DFT results

Compound & Case & Functional & Remark & Transition level ε(2+/0) measured down from the CBM [eV] & Transition level ε(2+/0) measured from the VBM [eV] \\
\hline
self-trapped holes (a peroxide at charge +2) in amorphous In-Ga-Zn oxide (In:Ga:Zn = 2:3:1) & on atoms within a few Å of an O site at the top of the valence band, originally bonded to Ga at 1.90 Å, Zn at 1.96 Å, In at 2.09 Å & r2SCAN & a learned potential made the glass; not checked against measurements, and a related check on crystals missed; one site in one model & 1.36 & 0.33 \\